First-principles data

CaLaGa4 [Imm2, No. 44] by PET-OMat-S (machine-learned potential) (remark: doubtful: it relaxed to a cell whose proportions differ from the given one's by over 8%) → formation energy -0.6 eV/atom
CsInBr3 [Imm2, No. 44] by r2SCANh → calculated smallest direct gap 3.697 eV